Computed values

Compound, Space group, System, Method, Remark, Result
rhombohedral perovskite GaLaO3, -, "neutral La vacancy defect, La-rich", r2SCAN meta-GGA, -, E_f 13.65 eV
BeLiP, P4/nmm, "Be on the Li site, in the growth that favours it most", r2SCAN with HSE06 band edges, -, formation energy with the Fermi level at midgap 1.33 eV
C2H6KN4O4P, Fdd2, "(110) surface, ending in H over O, N, C (out of CH2), 2 H (out of CH2), H, ON, OH2, 2 N and O, from the bulk band edges", r2SCAN+rVV10, -, conduction band minimum below the vacuum level 1.02 eV
Cu2CdGeSe2S2, C2, Co on Cu's site, r2SCAN with HSE06 band edges, further charges may be stable, number of singly occupied orbitals in the +1 charge state 3; number of singly occupied orbitals in the 0 charge state 2
Ag2MnCr2Se6, C2/m, "(001) surface, ending in half a plane of Ag over 3 Se", r2SCAN meta-GGA, -, WF 4.04 eV
monoclinic ZrO2, P21/c, C-Ti pair (C_{O}–Ti_{Zr}), PBE0, -, E_bind (positive means attraction) for C_{O}[2+] + Ti_{Zr}[0] → (C_{O}–Ti_{Zr})[2+] 1.63 eV; E_bind (positive means attraction) for C_{O}[2−] + Ti_{Zr}[0] → (C_{O}–Ti_{Zr})[2−] 0.54 eV
3R-GaSe, -, "I-on-Se substitution, site 3a at 0 0 0.29", HSE06 hybrid DFT, further charges may be stable, transition level (+/−) above Ev 1.39 eV; transition level (+/−) below Ec 0.44 eV
Y0.25La0.75CoO3, Pnma, random alloy, HSE06 hybrid DFT, -, computed VBM–CBM gap 2.72 eV
cubic BAs, F-43m, C-C pair (C_{As}–C_{As}), HSE06 hybrid DFT, shallow levels aren't counted, most positive stable net charge 0 e; lowest charge at which the defect is stable -2 e
cubic Y2O3, -, Ca-H pair (Ca_{Y}–H_{i}), r2SCAN meta-GGA, -, metastable acceptor level (0/−) above Ev 4.50 eV; metastable double acceptor level (−/2−) above Ev 1.59 eV
zircon-type ZrSiO4, -, "diffusion of the S_{O}-Vac_{O} complex, +2 charge state", HSE06 hybrid DFT, -, 3D migration barrier 2.46 eV
Ta2Bi2CaO9, Cmc21, "O vacancy defect, site 4a at 0 0.33 0.43", HSE06 hybrid DFT, further charges may be stable, double donor level (2+/+) above Ev 3.73 eV; double donor level (2+/+) below Ec 0.52 eV; donor level (+/0) above Ev 4.04 eV; donor level (+/0) below Ec 0.22 eV
monoclinic HfO2, P21/c, Ca-Sr pair (Ca_{Hf}–Sr_{Hf}), PBE0, the host may rearrange around Ca_Hf–Sr_Hf(-2), transition level (2−/4−) above Ev 2.58 eV
tetragonal MgF2, -, "Sc-on-Mg substitution, in the growth that favours it most", r2SCAN with HSE06 band edges, -, formation energy with the Fermi level at midgap -1.79 eV
W2Ag2O7, P-1, "(0 1 1) facet, Ag termination above O", r2SCAN meta-GGA, -, outward relaxation of surface Ag atoms relative to the slab center -0.45 angstrom
ordered Mg0.4Cd0.2Zn0.4Te, I-4m2, "N-on-Te substitution, site 2c at 0 0.5 0.25, in the growth that favours it most", r2SCAN+rVV10 with HSE06 band edges, -, "defect formation energy ΔHD,q (q = 0, EF = EV) 2.16 eV; defect formation energy ΔHD,q (q = -1, EF = EV) 2.28 eV"
stannite GaZn2CuS4, -, Zn vacancy defect, r2SCAN with HSE06 band edges, further charges may be stable, zero-phonon line (ZPL) for electron capture at q = -1 1.72 eV
Zr3PbO7, P21/m, "(0 0 1) facet, O termination above O and Zr", r2SCAN meta-GGA, -, E − E_VBM of occupied surface states 0.11 eV; mean tensile surface stress (τ11 + τ22)/2 2.6 N/m
Rh6Mg5Y, Cmmm, "(1 0 0) facet, Rh6Mg5Y termination above Rh6Mg5Y", r2SCAN meta-GGA, -, outward relaxation of surface Y atoms relative to the slab center 0.24 angstrom; outward relaxation of surface Mg atoms relative to the slab center 0.02 angstrom
ordered Cd0.5Zn0.5SiP2, I-4, -, r2SCAN meta-GGA, -, formation energy per atom -0.33 eV per atom
CoNiAsO6, P-31c, "(2-1-12) facet, half a layer of NiO2 termination above 2 O", r2SCAN meta-GGA, -, outward relaxation of surface O atoms relative to the slab center -0.03 angstrom; outward relaxation of surface Ni atoms relative to the slab center -0.16 angstrom
PaS2I, Pmmn, -, r2SCAN+rVV10, -, computed VBM–CBM gap 0.91 eV
ZrPbO3, Cm, "(0 1 0) facet, Pb2O2 termination above O, from the bulk band edges", HSE06 hybrid DFT, -, ionisation energy 5.76 eV
MnV2Br6, C2/m, -, r2SCAN+U+rVV10, -, cell volume per atom 26.0 A^3/atom
C7H6CuMo2N4O7, P-1, "(1 0 2) facet, O (out of OH) termination above O, O, H (out of OH) and MoC3OH3", r2SCAN+rVV10, -, E − E_VBM of occupied surface states 0.15 eV; mean tensile surface stress (τ11 + τ22)/2 -0.2 N/m
BeCd3S4, P-43m, "native Be interstitial, in the growth that favours it most", r2SCAN with HSE06 band edges, further charges may be stable, formation energy with the Fermi level at midgap 0.76 eV
CdSbS2Cl, Pnma, "Fe-on-Sb substitution, in the growth that favours it most", r2SCAN with HSE06 band edges, further charges may be stable, "defect formation energy ΔHD,q (q = +2, EF = EV) 0.68 eV; defect formation energy ΔHD,q (q = +1, EF = EV) 0.87 eV; defect formation energy ΔHD,q (q = 0, EF = EV) 1.09 eV; defect formation energy ΔHD,q (q = -1, EF = EV) 2.36 eV; defect formation energy ΔHD,q (q = -2, EF = EV) 4.93 eV"
Rb4Th2P6Se18, P-1, "F-on-Se substitution, site 2i at 0.27 0.03 0.98", r2SCAN+rVV10 with HSE06 band edges, -, transition level (+/−) above Ev 1.31 eV; transition level (+/−) below Ec 1.02 eV
X1 phase Y2SiO5, -, "(1 0 -1) facet, O termination above 2 O, from the bulk band edges", r2SCAN meta-GGA, -, ionisation energy 6.80 eV
TmCuGe, P63/mmc, "(0001) surface, ending in half a plane of Tm over CuGe", r2SCAN meta-GGA, -, mean tensile surface stress (τ11 + τ22)/2 -0.1 N/m
NiSb2F8, C2/c, "(0 0 1) facet, F termination above F", r2SCAN+U, -, outward relaxation of surface F atoms relative to the slab center -0.51 angstrom
ZnCu2GeTeS3, Cm, "(0 1 0) facet, S termination above Cu, from the bulk band edges", r2SCAN meta-GGA, -, ionisation energy 5.29 eV